Calculated properties

An In atom (bonded to 5 O; to 6 O without the defect; 2.27 Å from the defect) at an O vacancy (charge 0; the missing O was bonded to 3 In and 1 Ga; nearest metals In at 1.7 Å, In at 2.2 Å, Ga at 2.2 Å, In at 2.3 Å and Ga at 3.5 Å) in InGaZnO4 (amorphous) was studied in DFT (r2SCAN) (remark: not checked against measurements; a learned potential made the glass; it may ionize in a larger cell; with the core hole its sign may differ), where its initial-state In 1s binding-energy shift (relative to its element's mean in the defect-free film) equals 0.03 eV and its initial-state In 1s binding-energy shift (relative to the same atom without the defect) equals 0.29 eV.